r2SCAN run on YCoGe [Pnma, #62] finished: field gradient Vzz (Y) = -3.94 ×10²¹ V/m², field gradient's asymmetry (Y) = 0.65, field gradient Vzz (Co) = -5.13 ×10²¹ V/m², field gradient's asymmetry (Co) = 0.68, quadrupole coupling size (Co) = 52.1 MHz, highest NQR line (Co) = 10.6 MHz
r2SCAN run on TaNb5Sb2 [P-4m2] finished: reflectance (450 nm) = 56 %, reflectance (550 nm) = 57 %, reflectance (633 nm) = 55 %, reflectance (650 nm) = 55 %
r2SCAN run on Ca2CuAl4Ge2 [I4/mmm, #139] finished: reflectance (450 nm) = 57 %, reflectance (550 nm) = 49 %, reflectance (633 nm) = 48 %, reflectance (650 nm) = 47 %
r2SCAN run on MgNbIrZn [F-43m, #216] finished: cohesive energy with spin-orbit coupling = 4.36 eV/atom
r2SCAN+rVV10 run on KSO2Br [Pmmn, #59] finished: electron density of states mass = 6.1 m_e, effective density of conduction states at 300 K = 3.7e+20 per cm³, distance to the next conduction band = 0.00 eV, hole mass = 0.64 m_e, hole density of states mass = 8.9 m_e, effective density of valence states at 300 K = 6.7e+20 per cm³
r2SCAN+U run on ordered Ba0.5Sr0.5MoO3 [I4/mmm, #139] finished: states at the Fermi level per eV per atom of its element (Ba 5d) = 0.026, states at the Fermi level per eV per atom of its element (Sr 4d) = 0.020, states at the Fermi level per eV per atom of its element (Mo 4d) = 0.42, states at the Fermi level per eV per atom of its element (O 2p) = 0.073
r2SCAN run on Mg2AlSi2 [P4/mbm, #127] finished: mean Bader charge (Mg) = 1.59 e, mean Bader charge (Al) = 1.23 e, mean Bader charge (Si) = -2.21 e
r2SCAN run on Hf2MnRh [P4/mmm] finished: states at Fermi level with spin-orbit coupling = 0.20 per eV per atom, cohesive energy with spin-orbit coupling = 5.69 eV/atom
r2SCAN run on D023 MgAg3 finished: unscreened plasma energy of free electrons = 7.56 eV, least unscreened plasma energy over polarisations = 6.29 eV, lowest plasmon = 7.37 eV, plasmonic quality −ε1/ε2 at 633 nm = 8.2, sunlight absorbed by an opaque piece = 13 %, daylight through a 10 nm film = 58 %
r2SCAN run on EuAu5 [P6/mmm, #191] finished: bulk modulus = 109 GPa
r2SCAN run on KBaLaF6 [P-6, #174] finished: formation energy = -4.08 eV/atom
r2SCAN run on Cs3K2HgF9 [P-3m1] finished: electron mass (in the ab plane) = 13 m_e, electron mass (along c) = 14 m_e